First-principles data

When MgCN2 (R-3m) (+1% uniaxial strain along [0001]) is calculated with DD-r2SCANH, the calculated minimum vertical band gap is 7.288 eV.
When Al₃InAs₄ (P-43m) (-0.8% uniaxial strain along [001]) is calculated with DFT (LDA), the calculated minimum vertical band gap is 1.134 eV.